Computed values

rev-vdW-DF2 gives substitutional Co at a lattice site 2.2 Å below the stepped Ir(211) surface a Δz of Co from the topmost clean-surface atoms (positive outward) of -2.28 angstrom, a displacement Δr of Co from its nominal lattice site of 0.04 angstrom, a minimum Co–Ir interatomic distance of 2.58 angstrom, a net Bader charge of Co of 0.44 e, a change in the slab's magnetic moment of 1.9 μB and a Δr_max (host atoms) of 0.08 angstrom.